With optB88-vdW//rev-vdW-DF2, we obtain for RuCl₂(CO)₃ adsorbate on RuSi(110) in the CsCl structure, terminated by both Ru and Si, carrying 4.1 preadsorbed I per nm² (simulation cell of 0.97 nm² in the surface plane) (remark: the same calculation in rev-vdW-DF2 missed its lab check on clean surfaces; it binds differently on the clean surface) a ΔE_ads relative to the clean surface (positive = weaker adsorption) of 1.15 eV.

With RPBE//rev-vdW-DF2, we obtain for AlI3 adsorbed on Al-terminated Al3Ta(110) precovered with 15.1 F per nm² (1.4 nm² cell) (remark: the same calculation in rev-vdW-DF2 missed its lab check on clean surfaces; the surface itself rearranges; the layer rearranges into a lower form than its reference; it may split as it lands; the layer has a lower arrangement that the search missed; the search may have missed a lower arrangement of the layer; may include a further rebuilding of the surface; it binds differently on the clean surface) a ΔE_ads relative to the clean surface (positive = weaker adsorption) of 2.09 eV.

Calculations on SiCl₄* on Ni/Si-terminated NiSi(111) precovered with 7.8 Ni*/nm² (simulation cell of 1.16 nm² in the surface plane) with RPBE//rev-vdW-DF2 (remark: the same calculation in rev-vdW-DF2 missed its lab check on clean surfaces; it binds differently on the clean surface) yield a ΔE_ads relative to the clean surface (positive = weaker adsorption) of -0.10 eV.

With r2SCAN+rVV10//rev-vdW-DF2, we obtain for SiH₃Cl adsorbate on RhSi(011) in the MnP structure type (axis setting b < a < c), Si-terminated and precovered with 15.2 F atoms per nm² (simulation cell of 1.58 nm² in the surface plane) (remark: the same calculation in rev-vdW-DF2 missed its lab check on clean surfaces; the surface itself rearranges; the layer rearranges into a lower form than its reference; an adsorbed state may be short-lived; the layer has a lower arrangement that the search missed; may include a further rebuilding of the surface; the layer is metastable; the clean surface was searched harder than the layer; it binds differently on the clean surface) a ΔE_ads relative to the clean surface (positive = weaker adsorption) of 0.40 eV.

With optB88-vdW//rev-vdW-DF2, we obtain for Co(CO)3(NO) adsorbed on Si-terminated CoSi2(111) precovered with 3.6 CO per nm² (1.12 nm² cell) (remark: the same calculation in rev-vdW-DF2 missed its lab check on clean surfaces; it binds differently on the clean surface) a ΔE_ads relative to the clean surface (positive = weaker adsorption) of -0.17 eV.

With RPBE//rev-vdW-DF2, we obtain for SiH2CH3 adsorbed on Co/Si-terminated CoSi(100) precovered with 0.6 iPr-dad per nm² (1.56 nm² cell, iPr-dad: 1,4-diisopropyl-1,4-diazabutadiene) (remark: the same calculation in rev-vdW-DF2 missed its lab check on clean surfaces; the clean surface's cell may differ in width) a ΔE_ads relative to the clean surface (positive = weaker adsorption) of -0.03 eV.

Calculations on CH₃C(CH₂)CH₃* on Si-terminated Mo₃Si(110) precovered with 14.8 Si*/nm² (simulation cell of 1.35 nm² in the surface plane) with r2SCAN+rVV10//rev-vdW-DF2 (remark: the same calculation in rev-vdW-DF2 missed its lab check on clean surfaces; the surface itself rearranges; the layer rearranges into a higher form than its reference, and a lower one may exist; an adsorbed state may be short-lived; the layer has a lower arrangement that the search missed; it binds differently on the clean surface) yield a ΔE_ads relative to the clean surface (positive = weaker adsorption) of -0.99 eV.

Calculations on Ti(C₆H₆)₂ adsorbed on a silicon-terminated C54 TiSi₂(111) surface already carrying 3.9 N(CH₃)₂ per square nanometer (simulation cell of 1.82 nm² in the surface plane) with RPBE//rev-vdW-DF2 (remark: the same calculation in rev-vdW-DF2 missed its lab check on clean surfaces; it binds differently on the clean surface) yield a ΔE_ads relative to the clean surface (positive = weaker adsorption) of 0.09 eV.